We ran r²SCAN on filled skutterudite NaFe4Sb12 and found that its density is 7.23 g/cm³, its energy above competing phases is 37 meV/atom, its cohesive energy is 2.97 eV/atom and its states at Fermi level is 0.35 per eV per atom.